Formula & Symmetry & Functional & Result \\
\hline
Tc$_2$ThO$_6$ & No. 162 & r2SCAN meta-GGA & density 7.31 g/cm³; cohesive energy 6.39 eV/atom \\
Ru$_8$B$_7$P & No. 38 & r2SCAN meta-GGA & density 9.06 g/cm³; energy above competing phases 31 meV/atom; cohesive energy 6.43 eV/atom; states at Fermi level 0.31 per eV per atom \\
PdYSi & No. 129 & r2SCAN meta-GGA & density 6.34 g/cm³; cohesive energy 5.19 eV/atom; states at Fermi level 1.031 per eV per atom \\
RuCsAs & No. 129 & DFT (PBEsol) & density 6.43 g/cm³; states at Fermi level 0.30 per eV per atom \\